Computed values

N12 gives P_{Se} (2-fold site) in monoclinic PtTeSe4 (C2/m, no. 12) (1 out of 24) (remark: doubtful: it includes the strain energy of another functional's geometry) an energy of substitution of 0.42 eV. HSE06 gives Ti_{Y} in orthorhombic YTaN2 (Pnma, no. 62) (1 out of 8) an energy of substitution of 1.76 eV. HISS gives the (001) surface of Ir2NiGe4 (C2/m) (11.1 Å film) (remark: doubtful: it includes the strain energy of another functional's geometry) a surface energy γ of 1.58 J/m^2. PBEsol gives V_{Nb}^{0} in cubic Ta2NbRu (Fm-3m, no. 225) (32-atom supercell) a DOS near EF (about ±0.4 eV) of 0.658 states/eV per atom.